Calculated properties

| compound | method | remark | DC dielectric constant |
|---|---|---|---|
| amorphous aluminum yttrium lanthanum oxynitride (Y/(Al+Y+La) = 0.19, La/(Al+Y+La) = 0.17, N/(N+O) = 0.5) | r²SCAN | a learned potential made the glass | 14.7 |
| amorphous hafnium strontium oxynitride (Sr/(Hf+Sr) = 0.28, N/(N+O) = 0.29) | r²SCAN | a learned potential made the glass | 17.8 |
| a-Sn0.28Ga0.27In0.27Zn0.18O1.55 | r²SCAN | a learned potential made the glass | 13.4 |
| a-Ta0.68Ti0.22Sc0.1O2.29 | r²SCAN | a learned potential made the glass | 19.8 |